Computed values

When ZrGeO4 (space group Cmmm) is calculated with DFT-PBEsol, the lowest q = 0 optical phonon frequency ν_opt (minus sign if imaginary) is 122.6 1/cm, the average ε∞ is 4.935 and the polarization-averaged long-wavelength refractive index is 2.221.
When Cd₅S₂Se₂Te (space group I-4m2, #119) is calculated with PET-OMat-S (machine-learned potential), the ΔEf is -0.59 eV atom⁻¹.
When PdAs₂ (space group Pnnm, #58) is calculated with optB88-vdW, the calculated Eg is 0.00 eV.
We ran DFT-HSE06 on Cu₆S₂Se (space group I4/mmm, #139) and found that its calculated Eg is 0.16 eV.